{"compound": "Zr5S4", "space_group": "I4/m", "system": "+1.5% biaxial strain in the (001) plane", "method": "r²SCAN", "strain normal to the (001) plane [%]": -1.270}
{"compound": "tetragonal Al₄GaAs₂Sb₃", "space_group": "#119", "system": "-0.5% biaxial strain in the (001) plane", "method": "HSE06", "strain normal to the (001) plane [%]": 0.461}
{"compound": "tetragonal Tl₂SeCl₄Br₂", "space_group": "#139", "system": "+1.5% biaxial strain in the (001) plane", "method": "HSE06", "strain normal to the (001) plane [%]": -1.254}
{"compound": "tetragonal Ga₂CuAuLa", "space_group": "#129", "system": "-0.5% biaxial strain in the (001) plane", "method": "r²SCAN", "strain normal to the (001) plane [%]": 0.499}